DFT results

Calculations on tetragonal Cu2HgSnS4 (I-42m, tetragonal) (+1.5% biaxial strain in the (001) plane, other dimensions held) with r²SCAN+SOC yield a strain-induced change in total energy of 4.453 meV atom⁻¹ and an average in-plane stress (σxx + σyy)/2 (tensile > 0) of 2.160 GPa.
With HSE06 hybrid DFT, we obtain for monoclinic Mg3ZnSeTe3 (Cm, monoclinic) (+1.5% biaxial strain in the (100) plane, other dimensions held) a theoretical minimum vertical band gap of 2.424 eV, a strain-induced change in total energy of 4.050 meV atom⁻¹ and an average in-plane stress (σxx + σyy)/2 (tensile > 0) of 1.367 GPa.
Calculations on MoPt2-type VPt2 (Immm) (-2.25% biaxial strain in the (010) plane) with MEAM (force field) yield a strain-induced change in total energy of 17.41 meV atom⁻¹ and an average in-plane stress (σxx + σyy)/2 (tensile > 0) of -8.491 GPa.
With PET-OMat-S (machine-learned potential), we obtain for Ge3C (P-3m1) an arithmetic mean of the Voigt and Reuss shear moduli of 44.35 GPa, a Hill Young's modulus EH of 109.5 GPa, an elastic stiffness coefficient c11 of 114.5 GPa, an elastic stiffness coefficient c12 of 23.51 GPa, an elastic stiffness coefficient c13 of 46.25 GPa and an elastic stiffness coefficient c33 of 181.0 GPa.
Calculations on trigonal LiAlS2 (P-3m1, trigonal) with HSE06 hybrid DFT (remark: doubtful: it includes the strain energy of another functional's geometry) yield an enthalpy of formation of -1.3 eV/atom.
Calculations on tetragonal NiPt2 (I4/mmm, tetragonal) with HSEsol yield an electronic density of states near the Fermi level (within about 0.2 eV) of 0.381 states/eV per atom, a spin polarisation near the Fermi level of -27.02 % and a largest local spin magnetic moment μ_spin of 1.297 μB.
With r2SCAN meta-GGA, we obtain for tetragonal RbKPo (I-4m2, tetragonal) a maximum phonon frequency at Γ (simulation cell) of 109.3 1/cm and a formation energy referenced to the Fm-3m phases of K2Po and Rb2Po of 7.256 meV atom⁻¹.
With DFT-LDA, we obtain for Hf4N3 (I4/mmm) (remark: doubtful: it includes the strain energy of another functional's geometry) an enthalpy of formation of -1.9 eV/atom.